DFT results

transition-state theory on r2SCAN+rVV10 run on isolated N adatom on Cu(110) (remark: this method missed its lab check on barriers) finished: single-path hopping rate in the most favorable direction at 25 °C = 1.6e+06 s⁻¹, single-path hopping rate in the most favorable direction at 100 °C = 3.5e+07 s⁻¹, single-path hopping rate in the most favorable direction at 250 °C = 1.2e+09 s⁻¹, single-path hopping rate in the most favorable direction at 400 °C = 8.3e+09 s⁻¹